Computed values

We ran r2SCAN+rVV10 on a surface O atom (bonded to H, Ga and In; donating an H bond to O; 2.7 Å below the surface's top heavy atom) of amorphous InGaZnO4 with 6.9 OH groups/nm² (remark: one small patch, and a learned potential made the glass; the surface is metastable, as it has a lower form) and found that its internuclear distance of the oxygen-hydrogen bond is 0.98 Å, its internuclear distance of the oxygen-gallium bond is 1.91 Å, its internuclear distance of the oxygen-indium bond is 2.17 Å and its H···acceptor distance of the hydrogen bond donated to O is 1.82 Å.
When (cyclopentadienyl)tris(dimethylamido)hafnium adsorbed on a full inhibitor layer of HCOOH (bound by HCOOH + OH* → CHO2* + H2O; 6.7 per nm²) on amorphous HfO2 with 6.7 OH/nm² (1.19 nm² periodic slab model) is calculated with r2SCAN+rVV10 (remark: not checked against measurements; one patch of a glass that a learned potential made), the molecular E_ads, negative for exothermic adsorption is -1.05 eV.
When a C atom (in C12H15HfS; bonded to 3 C and Hf; one of 2 alike) of the adsorbed product of the step O-Hf(MeCp)2(OMe)* + H2S → O-Hf(MeCp)2(SH)* + MeOH (earlier: Hf(MeCp)2Me(OMe) binds at O-H and loses Me as CH4) on OH-terminated α-cristobalite SiO2(101) bearing 4.9 single Si–OH groups per square nanometer (surface concentration Γ = 0.61 nm⁻²) is calculated with HSE06 ΔSCF on r2SCAN+rVV10 geometries (remark: its lab check passed, but had no case like this; the product may have lower forms), the C 1s core-level binding energy (CLBE, from the surface's pre-adsorption vacuum level, aligned to one measured peak) is 290.39 eV.
We ran rev-vdW-DF2 on the elementary step Si2H6* → SiH3SiH2* + H* on F-covered Mo(110) with 7.1 preadsorbed F atoms per nm² (periodic surface cell of 1.12 square nanometres) (remark: this method missed its lab check on clean surfaces' barriers; the layer rearranges into a higher form than its reference, and a lower one may exist; an adsorbate has partly split; the barrier may be far too high, as the path may not begin at the reactant's lowest pose) and found that its Ea,rev (from separately adsorbed products) is 1.56 eV.
We ran B3LYP-D4/C-PCM on the first transition state in the aqueous cleavage of the Si-O bond of Si(OH)2F-OH by H3PO4 (3 further explicit waters, etchant at 1 mol/L, associative path; at this point: Si-O forms) and found that its Si–O(leaving group) distance is 1.645 Å, its abs(ν_imag) is 134 cm-1, its length of the partially formed Si-O bond is 2.213 Å and its bond angle between the attacking and departing groups is 81 °.
We ran harmonic transition-state theory on r2SCAN+rVV10//rev-vdW-DF2 on the reaction Ru(PhEt)(chd)* → Ru(chd)* + PhEt* on Ru(10-15) (PhEt: ethylbenzene, chd: 1,3-cyclohexadiene) (remark: the same calculation in rev-vdW-DF2 missed its lab check on barriers; a bond is so stretched that an adsorbate may be little more than its pieces; the barrier may be too low, as DFT didn't follow the whole path) and found that its log10(kf/s⁻¹) at 200 °C is 11.2, its log10(kf/s⁻¹) at 300 °C is 11.5 and its log10(kf/s⁻¹) at 400 °C is 11.8.
When one impact of a neutral 5 eV Cl atom on Si(100)-(2×1):Cl with one Cl per dimer Si atom (incident along the normal, aimed at a point 0.1 Å from the highest Si atom, on a line that passes 0.75 Å from Cl 1.9 Å above the top and 0.10 Å from Si at the top, slab at 0 K, at the moment of the greatest force on the projectile) is calculated with r2SCAN molecular dynamics (remark: one trajectory, not a mean), the force felt by the impacting particle is 8.7 eV/Å, the internuclear distance between the projectile and the closest Cl atom is 1.85 Å, the depth of the projectile relative to the highest host atom (positive below, negative above) is -3.44 Å and the projectile kinetic energy is 1.86 eV.
We ran LAK + Landauer transport on RuAl (CsCl-type) Σ9[1-10](221) STGB with Cl on Al sites (with 1.25 solute atoms per square nanometre) (remark: the same calculation in r2SCAN missed its lab check on pure metals' clean boundaries; may not be converged) and found that its increase in resistance-area product over the clean boundary is 0.33 fΩ m², its RA is 1.23 fΩ m², its average electron reflection coefficient is 62.9 % and its Landauer G/A is 0.5106 ×10¹⁵ S/m².
We ran DFT-HSE06 on N on S's site in free-standing monolayer 1T-SnS2 (remark: the defect holds the carrier little better than the perfect sheet does; the same atoms are lower as another defect; such values missed their lab check) and found that its (+1/+2) double donor level above the valence band is 0.25 eV, its (+1/+2) double donor level below the conduction band is 2.27 eV and its vacuum-referenced (+2/+1) charge transition level is -7.19 eV.